{"compound": "ZnGaAsS(11-20) slab", "space_group": "R3m, no. 160", "system": "5.9 Å thin film", "method": "r2SCAN+D3(BJ)", "valence band maximum below the vacuum level [eV]": 5.71}
{"compound": "VCrFe2(110) slab", "space_group": "F-43m, no. 216", "system": "8.0 Å thin film", "method": "GGA-PBEsol", "workfunction [eV]": 4.92}
{"compound": "HfZrS2Se2", "space_group": "Pm, no. 6", "system": "2D form, thickness of 2 layers", "method": "r2SCAN+D3(BJ)", "m_h* (harmonic average over directions) [mₑ]": 0.233}
{"compound": "Sn2PtS6", "space_group": "C2/m, no. 12", "method": "SevenNet-l3i5+D3(BJ) (machine-learned potential)", "shear modulus (VRH average) [GPa]": 23.22, "E_VRH [GPa]": 58.42, "Voigt-Reuss-Hill Poisson ratio ν_VRH": 0.258}
{"compound": "P2WO8", "system": "2D form", "method": "HSE", "theoretical widest gap in the density of states around E_F [eV]": 2.903, "theoretical electronic gap between occupied and empty levels [eV]": 2.903}
{"compound": "Cu4MoSO10", "space_group": "Cm, no. 8", "method": "vdW-DF-C09", "density of states within about 0.4 eV of the Fermi energy [states/eV per atom]": 0.417}
{"compound": "MgHf2S4(001) slab", "space_group": "C2/m, no. 12", "system": "5.5 Å thin film", "method": "r²SCAN", "density of states within about 0.2 eV of the Fermi energy [states/eV per atom]": 0.644}
{"compound": "Cu2P(111) slab", "space_group": "Fm-3m, no. 225", "system": "6.2 Å thin film", "method": "TM", "remark": "doubtful: it includes the strain energy of another functional's geometry", "surface energy per unit area [J m⁻²]": 1.00}